Computed values

Calculations on MnTaN (P4/nmm, no. 129) (double counting: following, bands: pbesol, kelvin: 600) with PBEsol+DMFT at 600 K, paramagnetic yield a DMFT gap in the paramagnetic phase of 0.0 eV, a DMFT mass renormalization of 4.01, a DMFT electronic specific heat coefficient per formula unit of 66.3 mJ/(mol K²), a long-time local moment from DMFT of 1.81 Bohr magnetons and a DMFT instantaneous local magnetic moment of 2.58 Bohr magnetons. With HSE06, we obtain for Cs2NiO3 (Cmcm, no. 63) a calculated band gap of 1.82 eV. Calculations on NiPd5In2 (I4mm, no. 107) with r2SCAN yield a maximum local moment m_max of 0.70 Bohr magnetons, a spontaneous magnetization of 0.00 T, an absolute DOS spin polarization at E_F of 0.00 % and a lowest energy among non-FM spin configurations, referenced to FM of -18 meV per magnetic atom. Calculations on Sc2SnSiSe6 (P-1, no. 2) with r²SCAN+rVV10 yield an atomic volume of 29.3 A^3/atom.